Computed values

ilmenite-type TlSbO<sub>3</sub>, at 300 K by r2SCAN+rVV10 -> intragrain lattice thermal conductivity along a for a grain size of 100 nm 4.0 W/m-K, intragranular κ<sub>lat</sub> along the b axis (grain size 100 nm) 4.0 W/m-K, intragranular κ<sub>lat</sub> along the c axis (grain size 100 nm) 0.61 W/m-K
Hf<sub>2</sub>ZrPd<sub>4</sub>Sb<sub>4</sub> (space group I-42m, no. 121), at 300 K by r²SCAN -> intragrain lattice thermal conductivity along a for a grain size of 100 nm 3.9 W/m-K, intragranular κ<sub>lat</sub> along the b axis (grain size 100 nm) 3.9 W/m-K, intragranular κ<sub>lat</sub> along the c axis (grain size 100 nm) 3.2 W/m-K
Rb<sub>3</sub>BS<sub>3</sub> (space group P2<sub>1</sub>/c, no. 14), at 300 K by r2SCAN+rVV10 -> intragrain lattice thermal conductivity along a for a grain size of 100 nm 0.35 W/m-K, intragranular κ<sub>lat</sub> along the b axis (grain size 100 nm) 0.56 W/m-K, intragranular κ<sub>lat</sub> along the c axis (grain size 100 nm) 0.44 W/m-K
MgTa<sub>2</sub>O<sub>6</sub> (space group Pbcn, no. 60), at 300 K by r²SCAN -> intragrain lattice thermal conductivity along a for a grain size of 100 nm 3.1 W/m-K, intragranular κ<sub>lat</sub> along the b axis (grain size 100 nm) 3.7 W/m-K, intragranular κ<sub>lat</sub> along the c axis (grain size 100 nm) 6.0 W/m-K